DFT results

r²SCAN+rVV10 run on a shorted capacitor of wurtzite Al0.67Sc0.33N (0001) between Pt(111) electrodes, 8 cation planes thick, ordered alloy with zigzag chains of the rarer cation, fcc Pt strained to fit the film, abrupt single-domain model, with 1/3 N removed and 1/3 O added for each outermost cation at its top interface, polarized toward the top interface, at the interface that the polarization points away from (remark: not checked against measurements) finished: areal density of contacts from the film's N to the electrode's Pt = 10.9 per nm², shortest length of contacts from the film's N to the electrode's Pt = 2.09 Å, mean length of contacts from the film's N to the electrode's Pt = 2.13 Å, areal density of contacts from the film's Sc to the electrode's Pt = 14.5 per nm², shortest length of contacts from the film's Sc to the electrode's Pt = 2.65 Å, mean length of contacts from the film's Sc to the electrode's Pt = 3.31 Å